First-principles data

r2SCAN predicts that a freestanding (100) thin film (t = 1.7 nm) of gold dialuminide (space group Fm-3m) (11 atomic layers, both faces Al-terminated) has an electronic density of states at the Fermi energy, N(E<sub>F</sub>) of 0.389 states/(eV atom).
DD-PBE0 on HSE06 geometries predicts that interstitial Cu neighboring substitutional Si on the Hf site in monoclinic hafnium(IV) oxide (charge 0, spin 1/2, about C1 symmetry, nucleus: O with 1 Si at 1.64 Å and 2 Hf at 2.10 to 2.17 Å, 3.36 Å from the atom with the most spin) has a ¹⁷O hyperfine coupling (A<sub>xx</sub> + A<sub>yy</sub> + A<sub>zz</sub>)/3 of -32.6 MHz, an anisotropic ¹⁷O hyperfine coupling constant b (A∥ = a + 2b) of -6.30 MHz, an e²qQ/h for ¹⁷O of -2.77 MHz and a Voronoi spin population of the atom of 0.037 electrons.
RPBE//r2SCAN+rVV10 gives the reaction HfI2* + F* + SiI4(g) → HfI3* + SiFI3(g) at a top Hf atom (originally bonded to 6 F) on amorphous HfOF2 (1.39 nm² cell) (remark: not checked against measurements; a state may be metastable; one site of one small amorphous model) a ΔE<sub>uptake</sub> of the ligand of -0.16 eV.
r2SCAN on HSE06 geometries gives substitutional Y on the Zr site neighboring substitutional La on the Zr site in monoclinic zirconium(IV) oxide (space group P2<sub>1</sub>/c) (charge -1, spin 1/2, about C1 symmetry) (remark: this charge is never the stable one) an integrated spin density summed over all La sites of 0.03 electrons, an integrated spin density summed over all O sites of 0.99 electrons, an integrated spin density summed over all Y sites of -0.01 electrons and an integrated spin density summed over all Zr sites of -0.02 electrons.
r2SCAN+rVV10 predicts that the band of the rock of CH3 bonded to N (the highest in wavenumber of 4 such; one mode per cell) at the reacting site after the step SiMe3(NMe2) → SiMe3* + NMe2* on clean Ge(100)-p(2×2) with buckled dimers (1.3 nm² cell) (remark: the product may have lower forms) has a band position (harmonic approximation) of 1251 cm-1.
RPBE//rev-vdW-DF2 gives CH<sub>3</sub>N(CH<sub>3</sub>)CH<sub>2</sub>C(CH<sub>3</sub>)O surface species on a Ni<sub>2</sub>Al<sub>3</sub>(10-11) slab with aluminum termination (remark: the same calculation in rev-vdW-DF2 missed its lab check) an adsorption energy (negative values indicate binding) of -1.73 eV and a formation energy relative to CH<sub>4</sub>(g), H<sub>2</sub>O(g), NH<sub>3</sub>(g) and H<sub>2</sub>(g) of 4.64 eV.
LAK on r2SCAN geometries predicts that an O atom (bonded to 2 Ga and 1 Zn; 2.81 Å from the defect) at an O vacancy (charge +2; the missing O was bonded to 2 Ga and 2 Zn; nearest metals Zn at 2.1 Å, Ga at 2.5 Å, Zn at 2.5 Å, Ga at 3.3 Å and Ga at 3.3 Å) in a-In–Ga–Zn–O with cation ratio In:Ga:Zn = 1:3:6 (remark: such values missed their lab check; a learned potential made the glass; includes a lasting rearrangement of the glass) has a ¹⁷O quadrupole coupling constant (C_Q) of 4.26 MHz.
r2SCAN+rVV10 predicts that a free-standing (001) slab of polar orthorhombic (Pca21) ZrO<sub>2</sub> with 6 cation layers (polar axis c, 1×2 cell, with 2 × (OH⁻ added on the positive face and H⁺ added on the negative face), doped with 2 Nd for Zr and 1 O vacancy per 53 Å² cell, dopants in the outermost cation layer at the polarization's negative face) (remark: not checked against measurements) has an ECN_av(Nd) of 5.2, an average bond length d<sub>avg</sub> at the Nd site of 2.354 Å, an average Bader charge of Nd of 2.17 e, a shortest Nd–Nd distance of 5.23 Å, a minimum distance r<sub>min</sub> from Nd to the O vacancy site of 2.06 Å and a mean change of the bond vectors well away from the dopants of 0.01 Å.
optB88-vdW//rev-vdW-DF2 gives COOH on Ru(10-15) precovered with C7H11 (2,4-dimethylpentadienyl) at 1.2 per nm² (1.69 nm² cell, dmpd: 2,4-dimethylpentadienyl) (remark: the same calculation in rev-vdW-DF2 missed its lab check on clean surfaces; the clean surface's cell may differ in width) a change in E<sub>ads</sub> with respect to the pristine surface (positive = less strongly bound) of 0.00 eV.
r2SCAN on r2SCAN+rVV10 geometries predicts that reacted CF2 (turned into C2H3F2 (with CH3 from the slab, on Si)) on (111) face of silicon in which each topmost atom carries one CH<sub>3</sub> (coverage 0.87 per nm²) (remark: other products may be lower) has a change in vacuum level on adsorption (after minus before) of 0.13 eV.
RPBE//rev-vdW-DF2 predicts that the reaction Al(CH3CH(CH2)CH3)Cl* → AlCl* + CH3CH(CH2)CH3* on Al-terminated D023-ZrAl3(110) (remark: this method puts whole depositions too far uphill) has a reaction energy with each species adsorbed separately of 0.30 eV.
HSE06 on r2SCAN geometries gives an O atom (bonded to 2 In and 1 Ga; 3.66 Å from the defect) at an O vacancy holding one H (charge -1; as H on metal; the missing O was bonded to 4 In; nearest metals In at 2.0 Å, In at 2.5 Å, In at 2.5 Å, Ga at 2.7 Å and In at 3.2 Å) in a-In–Ga–Zn–O with cation ratio In:Ga:Zn = 10:1:1 (remark: such values missed their lab check; a learned potential made the glass; it may ionize in a larger cell; metals trap two of the electrons, and in HSE06 such forms are almost never as stable as charge +1; includes a lasting rearrangement of the glass) a ¹⁷O quadrupole coupling constant (C_Q) of 4.77 MHz.